First-principles data

| Crystal | Symmetry | Case | Theory | Computed widest gap near the Fermi level [eV] | Computed gap between filled and empty levels [eV] |
|---|---|---|---|---|---|
| Mg7ZnO8 | Cm, no. 8 | sulfur replacing oxygen (site 3 of 8), 1 in 32 | HSE06 hybrid DFT | 4.168 | 4.168 |